* RbScSe₄ (rubidium scandium selenide) (P4/nbm, #125): r2SCAN+rVV10 E_hull 19 meV per atom, cohesive energy 3.87 eV per atom, theoretical density 4.78 g/cm^3
* Rb₂CoTe₂ (rubidium cobalt telluride) (Ibam, #72): r2SCAN+rVV10 E_hull 32 meV per atom, cohesive energy 3.13 eV per atom, theoretical density 4.33 g/cm^3, spin-orbit-corrected formation energy per atom -0.788 eV per atom
* CaBi₂SnO₆ (calcium bismuth tin oxide) (R3, #146): r²SCAN m_n* parallel to the (001) plane 1.2 m_0, electron effective mass m_e* along the c direction 0.71 m_0
* Cs₂RaAm₂O₇ (cesium radium americium oxide) (I4/mmm, #139): r²SCAN E_hull 0.0 meV per atom, cohesive energy 4.79 eV per atom, theoretical density 8.01 g/cm^3, spin-orbit-corrected formation energy per atom -2.615 eV per atom
* intermetallic ThHg₃ (P6₃/mmc, #194): r²SCAN real permittivity ε′ at 633 nm -9.8, imaginary part of the relative permittivity at 633 nm 13
* intermetallic Ag₅Zn₂Al₄ (C2/m, #12): r²SCAN C11 178 GPa, C12 77.0 GPa, C13 64.4 GPa, C22 109 GPa, C23 66.3 GPa, C33 173 GPa
* La3Cu2Ga4 (C2/m): r²SCAN minimum copper–gallium bond distance d_min 2.49 angstrom, minimum lanthanum–copper bond distance d_min 3.17 angstrom, minimum lanthanum–gallium bond distance d_min 3.18 angstrom
* intermetallic V₂MnIr₃ (Cmmm, #65): r²SCAN intensity reflection coefficient at 450 nm 64 %, intensity reflection coefficient at 550 nm 63 %, intensity reflection coefficient at 633 nm 62 %, intensity reflection coefficient at 650 nm 62 %
* Zr₆CO₂ (P3̄1m, #162): r²SCAN Zr 4d PDOS at E_F (states/eV/Zr atom) 1.02, C 2p PDOS at E_F (states/eV/C atom) 0.23, O 2p PDOS at E_F (states/eV/O atom) 0.091
* Ba₄Bi₃MgO₁₂ (barium bismuth magnesium oxide) (Im3̄m, #229): r²SCAN mean atoms-in-molecules (AIM) charge on Ba 1.60 e, mean atoms-in-molecules (AIM) charge on Bi 2.47 e, mean atoms-in-molecules (AIM) charge on Mg 1.77 e, mean atoms-in-molecules (AIM) charge on O -1.30 e
* Ag₅Se₂F₂ (C2/m, #12): r²SCAN imaginary part of the interband dielectric function at 0.5 eV 9.7, imaginary part of the interband dielectric function at 0.75 eV 12, imaginary part of the interband dielectric function at 1 eV 12, imaginary part of the interband dielectric function at 1.25 eV 4.0, imaginary part of the interband dielectric function at 1.5 eV 1.3, imaginary part of the interband dielectric function at 2 eV 1.1
* Rb2In3 (I4/mmm): r²SCAN hole eff. mass (ab plane) 0.81 m_0, m_h* along c 2.6 m_0